DFT results

Ir(CH2CCH2) on the (111) surface of iridium precovered with 5.8 nitrogen atoms per nm², surface cell area 1.03 nm² | rev-vdW-DF2 (remark: this method missed its lab check on clean surfaces) | ΔEf (vs. Ir(s), CH4(g), H2(g)): 4.80 eV | ΔE_ads relative to the clean surface (positive = weaker adsorption): 1.06 eV
dmap adsorbed on Al/Ni-terminated NiAl(110) precovered with 2.4 dmap per nm², 1.64 nm² cell, dmap: 1-dimethylamino-2-propoxide | rev-vdW-DF2 (remark: this method missed its lab check on clean surfaces; the layer rearranges into a higher form than its reference, and a lower one may exist; the layer has a lower arrangement that the search missed) | E_form using CH4, H2O, NH3 and H2 gases as references: 4.17 eV